DFT (PBEsol) gives a neutral Sr vacancy defect (Vac_Sr) in fluorite strontium fluoride (24-site supercell) a calculated maximum bandgap in the neighbourhood of the Fermi energy of 7.262 eV and a calculated E_gap (HOMO-LUMO) of 0.000 eV.

DFT (PBE) gives a neutral Si vacancy (site 1 of 4) in GeSi2N4 (Pm) (28-atom cell, from the pure elements) (remark: doubtful: it includes the strain energy of another functional's geometry) a formation energy of 11.19 eV.